Nb3Sb (P42/mmc), under -1.6% of biaxial strain in the (001) plane by LAK (remark: doubtful) -> near-Fermi-level density of states (DOS, window half-width ≈ 0.4 eV) 0.475 states/eV per atom
GaAlNAs (P3m1), (11-20) surface, 7.0 Å film by LDA -> VBM depth below vacuum 5.1 eV
CoCuSi4 (R-3m), (11-20) surface, 7.7 Å film by PBEsol -> E<sub>vac</sub> − E<sub>F</sub> 4.6 eV
Mo2 Ta1 (Fmmm, #69) by PET-OMat-S (machine-learned potential) -> atomic volume 17 Å^3/atom
Re1 Si1 Ti1(10-10) surface (P-62m, #189), 7.8 Å thin film by PET-OMat-S (machine-learned potential) -> specific surface energy 2.6 J/m^2
Ir1 Si2 Ti1(010) surface (P2<sub>1</sub>/m, #11), 8.0 Å thin film by PBE -> specific surface energy 1.4 J/m^2
TaWTe4 (Cm), sheet, 1 layer by PBE+D3(BJ) -> near-Fermi-level density of states (DOS, window half-width ≈ 0.2 eV) 0.650 states/eV per atom
SiO2 (C2), Al substituting for Si (site 1 of 3), 1 in 8 by PBEsol -> M<sub>tot</sub> per cell 1 μB, maximum site-projected spin moment 0.169 μB
L10 FePt(110) surface, 3.8 Å thin film by PBE -> near-Fermi-level density of states (DOS, window half-width ≈ 0.2 eV) 0.950 states/eV per atom, spin polarization near E<sub>F</sub> -56.96 %, maximum site-projected spin moment 3.074 μB
ferroelectric orthorhombic ZrO<sub>2</sub>(100) surface, 5.3 Å thin film by PBEsol -> E<sub>vac</sub> − E<sub>CBM</sub> 3.6 eV [measured: ZrO2 (phase not stated): electron affinity 2.5 eV]
AlSb (F-43m), (110) surface, 8.7 Å film by r2SCAN -> theoretical minimum vertical band gap 1.495 eV [measured: bulk AlSb (F-43m): smallest direct gap 2.2 eV]
Hf3ZrO8 (Pmm2), neutral O vacancy (site 4 of 6), 24-atom cell, from the pure elements by LDA (remark: doubtful: it includes the strain energy of another functional's geometry) -> formation enthalpy 6.7 eV
zinc-blende BeTe by GFN1-xTB (tight binding) -> atomic volume 21 Å^3/atom
B3P2As (I-4m2) by GFN1-xTB (tight binding) -> atomic volume 12 Å^3/atom
ordered SnS<sub>1.5</sub>Se<sub>0.5</sub> (R-3m, #166) by r2SCAN+rVV10 (remark: doubtful: it includes the strain energy of another functional's geometry) -> heat of formation -0.5 eV per atom
Fe2AlB2 (Cmmm), (100) surface, 5.8 Å film by r2SCAN (remark: doubtful: it includes the strain energy of another functional's geometry) -> specific surface energy 3.2 J/m^2
Ge1 O8 Si1 Sn2 (Cmmm, #65), neutral Sn vacancy, cell size N<sub>atoms</sub> = 24 by PBE+D3 -> maximum site-projected spin moment 0.762 μB
CuPt-ordered GaP<sub>0.5</sub>As<sub>0.5</sub> (R3m, #160) by r2SCAN -> atomic volume 22 Å^3/atom
TiWNi4 (C2/m) by PET-OMat-S (machine-learned potential) (remark: without LO-TO splitting) -> highest phonon wavenumber at q = 0 (without LO–TO splitting) 272 1/cm
Al2 N1 P1 (R-3m, #166) by TPSS -> near-Fermi-level density of states (DOS, window half-width ≈ 0.4 eV) 0.192 states/eV per atom
Fe2 Mn1 Ni1 (P4/mmm, #123) by MEAM (force field) (remark: without LO-TO splitting) -> highest phonon wavenumber at q = 0 (without LO–TO splitting) 244 1/cm
N1 Ta1(10-10) surface (P-62m, #189), 10.5 Å thin film by PBEsol -> near-Fermi-level density of states (DOS, window half-width ≈ 0.2 eV) 0.452 states/eV per atom
N5 Sc4 Y1 (R-3m, #166), substitutional C impurity at the N site (site 2 of 3), site fraction 1/15 by PBE (remark: doubtful) -> M<sub>tot</sub> per cell 0.126 μB, maximum site-projected spin moment 0.058 μB
TiVCo2Si2 (Pmn21), (100) surface, 5.4 Å film by PBE -> mean nearest-neighbour (NN) spacing 2.326 Å, slab thickness between the outermost nuclei 4.285 Å, minimum nearest-neighbour distance 2.219 Å